{"compound": "Mn2Se3", "space_group": "C2/m", "method": "r2SCAN", "ΔHf [eV atom⁻¹]": -0.78}
{"compound": "EuGa", "space_group": "#12", "method": "r2SCAN", "ΔHf [eV atom⁻¹]": -0.55}